formula; symmetry; case; method; remark; result
ruthenium replacing one tantalum atom 0.9 Å below the nitrogen-terminated (10-11) face of ε-phase TaN; -; -; rev-vdW-DF2; this method missed its lab check on pure metals; "substitutional formation energy E_form (Ru supplied by solid ruthenium, Ta removed to solid tantalum) 2.11 eV; E_segr from a like site at 3.3 Å depth to this site (negative if exothermic) -0.88 eV"
amorphous indium gallium zinc oxide (In:Ga:Zn = 1:1:2 in atomic ratio) with interstitial hydrogen; -; 162-atom sample no. 4, Fermi level at the conduction band minimum, against ½H2; HSE06 hybrid DFT; "a learned potential made the glass; the activation energy is too high, to judge by measurements"; E_form,min + E_mig (long-range), charge +1 0.15 eV
amorphous InGaZnO4 with an O vacancy, quenched at a rate of 3 K/ps; -; mean over sites; DD-PBE0 + transition-state theory with r2SCAN prefactors; "a learned potential made the glass; not checked against measurements"; "log₁₀ Γv (Γv in s⁻¹), minimum-barrier vacancy hop, charge +2, T = 100 °C 2.8; log₁₀ Γv (Γv in s⁻¹), minimum-barrier vacancy hop, charge +2, T = 250 °C 5.8"
gas-phase dissociative ionization e⁻ + LaCp2(SH) → LaCp(SH) + Cp⁺ + 2 e⁻; -; -; r2SCAN-D4//ωB97X-D3(BJ); not checked against measurements; thermochemical threshold at 0 K 12.38 eV
single H trapped at an O vacancy in amorphous In–Sn–O with an In:Sn cation ratio of 9:1; -; mean over sites; r2SCAN meta-GGA; "a learned potential made the glass; not checked against measurements; the RPA puts such levels lower in energy; some of its traps are shallow in r2SCAN, and may ionise in a larger cell; leaves out sites that trap nothing; at some sites another trap is over 1 eV lower"; "(+/−) defect level below the bottom of the conduction band -1.76 eV; E_CBM − ε(+1/-1), with any energy-lowering hop made in each charge state -1.79 eV"
amorphous oxide with a metal composition of In:Ga:Zn = 3:1:1; -; O atom (neighbours Ga at 1.82 Å (which has 4 O), Ga at 1.89 Å (5 O), In at 2.25 Å (6 O)), defect-free, quenched sample 7, 1 eV broadening, energy scale calibrated to ZnO's measured peak; r2SCAN with half a core hole; "such values missed their lab check; a learned potential made the glass"; "O K-edge onset energy (σ = 0.25 Mb) 532.14 eV; absorption-weighted mean photon energy ⟨E⟩ at the O K edge from 528 to 548 eV 538.96 eV; E_peak (O K-edge XAS, peak 1 of 3) 534.4 eV; energy of the 2nd of 3 maxima in the oxygen K-edge X-ray absorption spectrum 537.9 eV; position of the 3rd of 3 oxygen K-edge X-ray absorption peaks 540.2 eV"
amorphous In-Ga oxide (In:Ga = 1:5); -; "O atom (bonded to 1 In and 2 Ga; 3.82 Å from the defect) at interstitial H (charge -1; as H on metal; nearest metals Ga at 1.6 Å, In at 2.3 Å, Ga at 3.0 Å, In at 3.1 Å and Ga at 3.2 Å)"; r2SCAN meta-GGA; "not checked against measurements; a learned potential made the glass; usually not the lowest form at this charge; without the cell's charged background, about 0.2 eV higher per unit of positive charge; with the core hole its sign may differ"; "O 1s BE shift (initial state only) vs. mean O BE of the defect-free film -0.63 eV; O 1s BE shift (initial state only, same atom, defective minus pristine) 0.03 eV"
amorphous indium gallium magnesium oxide (In:Ga:Mg = 1:1:1 in atomic ratio) with interstitial hydrogen; -; 154-atom sample no. 3, Fermi level at the conduction band minimum, against ½H2; DD-PBE0; "a learned potential made the glass; not checked against measurements"; "site-minimum formation energy, charge +1 -0.16 eV; energy of formation at the most favourable site (charge -1, only the hydride included at -1) -0.01 eV"
monoclinic HfO2; P2_1/c; vacancy–S complex (V_O–S_O), charge -2, on the O site with 3 Hf at 2.04 to 2.14 Å, atom: S with 4 Hf at 2.39 to 2.50 Å and 6 O at 2.54 to 3.04 Å, part of the defect; PBEsol ΔSCF on r2SCAN geometries; such values missed their lab check, which had only other elements; S 2p core-level shift with respect to S_O in the 0 charge state -0.29 eV
amorphous In-Zn mixed oxide with a molar In-to-Zn ratio of 5:1; -; O atom (bonded to 4 In at 2.10 to 2.54 Å), defect-free, quenched sample 4; r2SCAN meta-GGA; "such values missed their lab check; a learned potential made the glass"; "C_Q(¹⁷O) -2.29 MHz; electric field gradient asymmetry parameter 0.85"
m-ZrO2; -; N–Al complex (N_O–Al_Zr), in its lowest form at each charge; DD-r2SCAN; not checked against measurements; "relaxation volume (charge state +3, electron reservoir at the VBM) -1.0 Å3; relaxation volume in charge state +3 with the Fermi level at the conduction band minimum 0.0 Å3"
bare Co(0001) slab; -; "surface Co atom (bonded to 9 Co, and to P of the adsorbate; 0.1 Å above the adsorbate-free surface's top heavy atom) beside intact adsorbed PH3, coverage 1.19 per nm²"; PBEsol ΔSCF on r2SCAN+rVV10 geometries; "its lab check passed, but had no case like this; its calibration, in a metal, may not carry over; at best metastable, as a reacted form is lower; about the mean of a spin-split line"; Co 2p3/2 binding energy (referenced to the Fermi level, calibrated to one measured line) 778.30 eV
bare GaN(10-10) surface; -; ordered monolayer of the alcohol C8H18O (R-OH → RO* + H*, R = octyl, H* on a surface anion), 3.04 molecules per nm², 1 per cell; optB88-vdW on rev-vdW-DF2 geometries; not checked against measurements; grafting energy per molecule from the vapour onto the ungrafted surface (favourable when negative) -3.35 eV
bare Si(100)-p(2×2) with buckled dimers; -; reaction ZrCp(NMe2)3 → Zr(C5H5)(NMe2)2* + NMe2* (dissociative adsorption), 1.18 nm² cell; r2SCAN+rVV10; crowded by its periodic images; "saddle-point distance R(Zr···Si) of the bond formed in the reaction 2.81 Å; saddle-point distance R(N···Si) of the bond formed in the reaction 1.81 Å; TS bond length of the scissile Zr-N bond 3.14 Å"
ZnO; -; Na–N complex (Na_Zn–N_O), charge +2, C1 symmetry, atom: the defect's N, with 1 O, 2 Zn and 1 Na as neighbours; r2SCAN meta-GGA; -; "single-atom spring constant k_max along the stiffest direction with all other atoms clamped 59.1 eV/Å²; self-force constant along the middle principal axis with the rest of the lattice frozen 8.99 eV/Å²; smallest eigenvalue of the on-site force-constant matrix with all other atoms held fixed 1.61 eV/Å²"
hydrogenated a-C containing 36 atom % H (C96H54 supercell); -; reaction C=C + HBr → C(Br)-CH of one molecule with one C=C bond, at one 1.34 Å bond picked for a low transition state, with the attacked C bonded to 3 C, and the double bond's other C to 1 H and 2 C at angles of 119° and 126° to the bond; r2SCAN+rVV10; the glass is a bond-switching model; "ZPE correction to the energy of the unreacted molecule next to the bond (relative to the free gas and bare glass) 0.06 eV; ΔE_ZPE at the TS (vs. free gas + empty glass) 0.08 eV; change in zero-point energy on reaction (from the free molecule and the empty glass) 0.17 eV"
aqueous cleavage of the Si-P bond of Si(OH)3-PH2 (a cluster model of phosphorus-doped silicon) by HF; -; 3 further explicit waters, etchant at 1 mol/L, associative path; r2SCAN-D4/SMD//B3LYP-D4; this method missed its lab check; "ΔG‡ at 25 °C (maximum rise in G from the reactants or any prior minimum) 54.9 kJ/mol; log₁₀(k_TST/s⁻¹) per bond (25 °C, [etchant] = 1 M) 3.2"
silanol-terminated SiO2 (α-cristobalite, (101) face) with 4.9 single ≡Si–OH sites per nm²; -; "N atom (in C12H31GaN3; bonded to 2 C and Ga; accepting an H bond from O) of reacted Ga(NEt2)3 (turned into C12H31GaN3 (with H from the slab, on O)), coverage 0.61 per nm²"; HSE06 ΔSCF on r2SCAN+rVV10 geometries; "its lab check passed, but had no case like this; other products may be lower"; N 1s binding energy (referenced to the vacuum level of the adsorbate-free surface, calibrated to one measured line) 403.71 eV
TiSi; Pnma; Ar hopping between interstitial positions, at the highest saddle for diffusion along [010], Ar next to 3 Ti and 2 Si, host Ti displaced off the lattice sites; r2SCAN meta-GGA; rough, from a coarse k-mesh; defect relaxation volume 30.0 Å3
amorphous In-Ga-Zn oxide (In:Ga:Zn = 3:2:1); -; "O atom (bonded to 2 In and 1 Ga; 2.87 Å from the defect) at an O vacancy holding one H (charge -1; as H on metal; the missing O was bonded to 1 In and 2 Ga; nearest metals Ga at 1.8 Å, In at 2.4 Å, Ga at 2.8 Å, In at 3.4 Å and Ga at 3.5 Å)"; HSE06 on r2SCAN geometries; "such values missed their lab check; a learned potential made the glass; it may ionize in a larger cell; metals trap two of the electrons, and in HSE06 such forms are almost never as stable as charge +1"; C_Q(¹⁷O) 5.96 MHz
solid Eu(C4H14NSi2)3(thf)2 (C4H14NSi2 has SMILES C[SiH](C)[N-][SiH](C)C); -; molecular crystal, space group P21/c, 4 formula units per primitive cell; r2SCAN-D4//rev-vdW-DF2; the same calculation in rev-vdW-DF2 missed its lab check on differences between like compounds; "ΔE_sub (static, no vibrations) 149.1 kJ/mol; Δ_subH at 298 K (approximated by static Δ_subE − 2RT) 144.1 kJ/mol; D4 term of the sublimation energy excluding zero-point and thermal effects 107.4 kJ/mol"
bare iridium (111) substrate; -; "band of the rock of CH2 bonded to C and Zn (mixed with the rock of CH3 bonded to C; one mode per cell) at the reacting site after the step ZnEt2 → ZnEt* + Et*, 1.0 nm² cell"; r2SCAN+rVV10; "such values missed their lab check in r2SCAN+rVV10; noisy force constants; the product may have lower forms"; "vibrational frequency in the harmonic approximation 612 cm^-1; harmonic frequency with H replaced by D 463 cm^-1"
hydroxylated α-Al2O3(0001) (15.3 bridging OH/nm²); -; "band of the Al-O stretch of OH bonded to two Al (mixed with the bend of OH bonded to two Al; 3 modes per cell) at the reacting site after the step O-H* + O-MoF5* → (O)2MoF4* + HF (earlier: MoF6 binds at O-H and loses F as HF), 1.4 nm² cell"; r2SCAN+rVV10; the product may have lower forms; "average length of the stretching bonds 1.798 Å; Cartesian harmonic force constant k coupling the two atoms along their bond 12.2 eV/Å²"
Ge(110) with a monolayer of H (one on each outermost Ge atom); -; etch step (*Ge)(*GeH)2Ge(OH) + H2O(g) + NH3(g) → (*Ge)(*GeH)Ge(OH)2 + *GeH2 + NH3(g) (H2O breaking the Ge-Ge chain bond, with NH3 as the proton's relay), 1.36 nm² cell; r2SCAN+rVV10; this method missed its lab check on barriers; "activation energy Ea with respect to the adsorbed reactant state 1.96 eV; relative TS energy (separated reactants = 0) 1.07 eV; Ea,rev (from adsorbed products) 0.40 eV"
H_i in the interface region of Al2O3 on As-terminated GaAs(001); -; 2.4 Å into the GaAs from interface 2, the lower As-terminated (001) face of GaAs against Al2O3, bonded to 1 As at charge +1, bonded to 1 Ga at charge -1, Fermi level at the VBM of GaAs, against H2 molecules; HISS; "one site in one model; not checked against measurements"; defect formation energy in charge state 0 2.03 eV
polar orthorhombic (Pca21) ZrO2 with Nd on 6.25% of the cation sites and compensating vacancies on 1.56% of the O sites; -; (001) film at +2% biaxial strain, one quasi-random Zr30Nd2O63 cell, uniform polarization reversal through the tetragonal structure; r2SCAN+rVV10; "not checked against measurements; the tetragonal structure is distorted"; "energy difference between the reversed and initial states at fixed dopant positions 25.8 meV per formula unit; Psp (half the switching charge along c) 39.2 μC/cm2"
hexagonal La2O3; -; Ge–F complex (Ge_La–F_O), charge -1, spin 1/2, on the O site with 4 La at a mean 2.39 Å, about C1 symmetry, nucleus: La with 7 O at 2.34 to 3.10 Å, 3.72 Å from the atom with the most spin; DD-PBE0 on HSE06 geometries; this charge is never the stable one; site spin magnetisation (Voronoi-cell integration) 0.032 electrons
amorphous Si2N2O; -; reaction Si-O + CH3OH → Si-OCH3 + H-O of one molecule with one Si-O bond, at one 1.61 Å bond picked as typical, with the attacked Si bonded to 3 O and 1 N, and the leaving O to 2 Si at an angle of 114° to the bond; r2SCAN on r2SCAN+rVV10 geometries; "not checked against measurements; a learned potential made the glass"; pre-reaction complex (PRC) formation energy from the free gas molecule and the empty glass host 1.99 eV
SiH2Cl2 adsorbed on Si-terminated IrSi(011) (axes b < a < c) precovered with 19.1 Ir per nm²; -; 1.57 nm² cell; optB88-vdW//rev-vdW-DF2; "the same calculation in rev-vdW-DF2 missed its lab check on clean surfaces; the surface itself rearranges; it may split as it lands"; binding energy to the surface (negative if bound) -0.76 eV
fluorinated bixbyite Y2O3(111), with 3.1 bridging F per nm²; -; "C atom (in C5H7O2; bonded to H and 2 C) of reacted acetylacetone (enol) (split into C5H7O2 (on Y) and H (on O)), coverage 0.52 per nm²"; r2SCAN on r2SCAN+rVV10 geometries; other products may be lower; "ground-state QTAIM charge of C -0.05 e; Bader charge of C with the core hole (hole charge included) -1.25 e; screening electrons gained by the adsorbate with the core hole (Bader count, which overstates charge transfer) 0.13"
zinc blende SiGe; -; F–P complex (F_i–P_Si), an ordered alloy, charge 0, Cs symmetry; RPBE at r2SCAN's lattice; -; "F–Si bond length at the defect (64-site supercell, single k-point) 1.873 Å; average P–Ge bond length (4 bonds of the defect P, 64-site supercell, single k-point) 2.433 Å"
CaF2; Fm-3m; interstitial Ar; HSE06 hybrid DFT; "a lower state may be missing; this method missed its lab check"; stable dopant charge state q (the only one) 0.00 e